Crystal  Symmetry  Functional  K$_0$ [GPa]
Mg$_2$HfTiN$_4$  P2/m  r²SCAN+rVV10  209
Ge$_{28}$Sb$_3$  R3m  r²SCAN+rVV10  65
Co$_2$AlGe$_2$  P$\bar{3}$m1  r2SCAN  153
Cs$_2$CuTaSe$_4$  P2/c  r²SCAN+rVV10  18